First-principles data

Within r²SCAN+rVV10, In2Al2SnTe4 (P-4) is found to have a calculated E_gap of 1.42 eV.